DFT results

formula & symmetry & method & band gap E$_{g}$ including spin-orbit coupling (r2SCAN) [eV] \\
\hline
Ac(SeO4)Cl & C2/m & r2SCAN + SOC & 3.96 \\
K2CuHCl6 & P21/c & r2SCAN + SOC & 1.07 \\
NaVO2(IO3)2·H2O & P21 & r2SCAN + SOC & 3.26 \\
O3 Pt1 Se1 & P2$_{1}$/m, monoclinic & r2SCAN + SOC & 1.91 \\
C$_{21}$H$_{30}$CuF$_{6}$Sb & R3, rhombohedral & r2SCAN + SOC & 3.92 \\
O1 P1 Y1 Zn1 & P4/nmm, tetragonal & r2SCAN + SOC & 1.60 \\
C$_{7}$H$_{3}$N$_{2}$NaO$_{6}$ & P3$_{1}$21, trigonal & r2SCAN + SOC & 2.26 \\
barium scandium gallium oxide Ba$_{2}$ScGaO$_{5}$ & Imma, orthorhombic & r2SCAN + SOC & 3.40 \\
O7 P2 Rb1 Y1 & P2$_{1}$/c, monoclinic & r2SCAN + SOC & 5.80 \\
potassium molybdenum sulfide KMo$_{2}$S$_{4}$ & P2, monoclinic & r2SCAN + SOC & 0.29 \\
sodium beryllium phosphide Na$_{4}$BeP$_{2}$ & R-3m, rhombohedral & r2SCAN + SOC & 1.47 \\
O8 P2 Pd1 Sr1 & C2/c, monoclinic & r2SCAN + SOC & 1.30 \\
cesium actinium sulfide CsAcS$_{2}$ & R-3m, rhombohedral & r2SCAN + SOC & 2.97 \\
rubidium magnesium indium bromide RbMgInBr$_{6}$ & P-31c, trigonal & r2SCAN + SOC & 3.34 \\
C$_{4}$H$_{4}$CdCl$_{2}$N$_{6}$ & C2/c, monoclinic & r2SCAN + SOC & 4.44 \\
zinc tin selenide Zn$_{2}$SnSe$_{4}$ & P-42m, tetragonal & r2SCAN + SOC & 0.80 \\
C$_{40}$H$_{28}$O$_{2}$P$_{2}$ & P-1, triclinic & r2SCAN + SOC & 2.47 \\
Cs1 Lu1 P2 S6 & P-1, triclinic & r2SCAN + SOC & 2.80 \\
CdB2O2(OH)4 & C2/c & r2SCAN + SOC & 4.81 \\
Ba2SiSe4 & P21/m & r2SCAN + SOC & 2.76 \\
cesium protactinium sulfide Cs$_{3}$PaS$_{8}$ & I-42m, tetragonal & r2SCAN + SOC & 1.66 \\
C$_{17}$H$_{10}$N$_{4}$O$_{5}$ & C2/c, monoclinic & r2SCAN + SOC & 2.09 \\
C$_{12}$H$_{18}$N$_{4}$NiO$_{3}$ & P-1, triclinic & r2SCAN + SOC & 1.79 \\
Yb3Rh2H12 & P-3m1 & r2SCAN + SOC & 0.00 \\
BaGa2Te2S2 & Cccm & r2SCAN + SOC & 1.57 \\
silver magnesium indium selenide AgMg$_{2}$InSe$_{4}$ & Cm, monoclinic & r2SCAN + SOC & 0.62 \\
Ag9 Ge2 N1 O11 & P1, triclinic & r2SCAN + SOC & 0.38 \\
cesium rubidium bromide Cs$_{2}$Rb$_{3}$Br$_{5}$ & C2/m, monoclinic & r2SCAN + SOC & 4.52 \\
rubidium magnesium arsenide Rb$_{2}$Mg$_{5}$As$_{4}$ & Cmcm, orthorhombic & r2SCAN + SOC & 1.94 \\
Cu1 N7 P4 & Pmn2$_{1}$, orthorhombic & r2SCAN + SOC & 3.17 \\
barium yttrium gallium oxide Ba$_{6}$Y$_{2}$Ga$_{4}$O$_{15}$ & P2/c, monoclinic & r2SCAN + SOC & 4.34 \\
Br2 Hf1 I4 In2 & C2/m, monoclinic & r2SCAN + SOC & 2.12 \\